Computed values

Formula & Symmetry & Case & Method & Remark & Surface energy [J/m²] \\
\hline
AuRa(150) & Cmcm & - & r2SCAN & - & 0.44 \\
BeCu2GeS4(110) & I-42m & - & r2SCAN & may be polar & 0.58 \\
BeSiP2(130) & C222 & - & r2SCAN & may be polar & 1.26 \\
GaBeBO4(0001) & R3 & - & r2SCAN & - & 1.38 \\
CuFe3(100) & Fm-3m & - & r2SCAN & - & 2.27 \\
OsRe2W3Ti2(10-10) & R-3m & - & r2SCAN & - & 3.56 \\
WYLa2O3N3(10-2) & P2_1 & - & r2SCAN & perhaps lowered by a distortion & 1.29 \\
PtSbAs(210) & P2_13 & - & r2SCAN+rVV10 & may be polar & 1.55 \\
La10PbS16(110) & P-4 & - & r2SCAN & - & 0.60 \\
WTa2ZrTl2O11(12-3) & P-1 & - & r2SCAN & - & 0.85 \\
D022-Ga3Ti(110) & - & - & r2SCAN & - & 1.45 \\
Cu3Al4Si4 & Ibam & (130) surface & PBEsol & - & 1.07 \\
W3Nb(010) & Immm & - & r2SCAN & - & 3.25 \\
In2SeS2(110) & I4_1md & - & r2SCAN+rVV10 & - & 0.46 \\
Zn2SiO4-III & Pnma & (210) surface & r2SCAN+rVV10 & - & 0.97 \\
GaInPtCa2As3(10-13) & P3m1 & - & r2SCAN+rVV10 & - & 0.82 \\